compound & case & functional & remark & net N GPC at 100 °C [atoms/nm²] & net Ta GPC at 100 °C [atoms/nm²] \\
\hline
thermal ALD of TaN on N-terminated ε-TaN(10-11) from TaF5, then (CH3)3CNH2 & doses: 10 Pa for 2 s then 100 Pa for 10 s, with 5 s purges & a mean-field microkinetic model on rev-vdW-DF2 (worse than guessing on published processes) & this model missed its lab check; the model lacks some of a nitride's states, so a lack of growth may be false; no growth of TaN; that may be false, as this functional puts deposition too far uphill & 0.00 & 0.00 \\